Simulation summary

r²SCAN run on BaSb2 (space group P21/m), +3% biaxial strain in the (001) plane finished: unit-cell parameter a = 5.375 Å, b = 4.543 Å, cell parameter along the c axis = 9.313 Å, density = 5.680 g/cm3, mean nearest-neighbour (NN) spacing = 3.138 Å, shortest center-to-vertex distance in the Sb coordination polyhedron = 2.922 Å
MACE-MPA-0 (machine-learned potential) run on Sn2Si6C7Ge (space group P3m1) finished: compression modulus = 130 GPa
PET-OMat-S (machine-learned potential) run on Mn6FePd (space group Pm-3) (remark: not the ground state) finished: G_VRH = 62.15 GPa, E_VRH = 162.3 GPa, elastic stiffness constant C11 = 285.1 GPa, elastic stiffness constant C12 = 66.63 GPa, elastic stiffness constant C44 = 41.81 GPa, Poisson's ratio ν_H in the Hill approximation = 0.306
PBEsol run on Li2CoGeO4 (space group P2/m) finished: density = 4.936 g/cm3, mean nearest-neighbour (NN) spacing = 1.974 Å, unit-cell parameter a = 5.076 Å, b = 2.858 Å, cell parameter along the c axis = 5.189 Å, angle β between the conventional lattice vectors a and c = 110.6 deg
PET-OMAD-S (machine-learned potential) run on Nb5C2N3 (space group R-3m) finished: elastic stiffness constant C44 = 158.4 GPa
r²SCAN run on SrPbTi2O6 (space group P4mm) finished: V/N = 12.2 Å³/atom
PBE run on elemental iron (space group I4/mmm), -1.2% biaxial strain in the (110) plane finished: near-Fermi-level density of states (DOS, window half-width ≈ 0.4 eV) = 1.302 states/eV per atom, largest normal-mode wavenumber at the simulation cell's Brillouin-zone center = 272.3 cm^-1, largest on-site spin moment = 1.521 μB, elastic strain energy = 2.169 meV/atom, ⟨σ_∥⟩ (tension positive) = -2.620 GPa [observed: unstrained Fe (γ (fcc)): ordered moment 0.7 μB (for Fe, precipitates in fcc copper, 1.5-4.6 K, neutron diffraction)]
r2SCAN+rVV10 run on W2SSeTe2 (space group P3m1), at 2 GPa finished: V/N = 21.4 Å³/atom
PBEsol run on Na2SnWO6 (space group R-3), +1.5% biaxial strain in the (0001) plane, other dimensions held finished: mean nearest-neighbour (NN) spacing = 2.041 Å, shortest center-to-vertex distance in the Na coordination polyhedron = 2.430 Å, maximum distance from Na to its first-shell neighbors = 2.430 Å
SevenNet-0 (machine-learned potential) run on TiSi3C4 (space group P3m1) finished: V/N = 11.0 Å³/atom
AM05 run on Sc2InN3 (space group P-3m1) finished: calculated bandgap energy = 0.96 eV
PET-OMAD-S (machine-learned potential) run on Sc5InN6 (space group C2/m), +0.8% biaxial strain in the (001) plane finished: V/N = 11.5 Å³/atom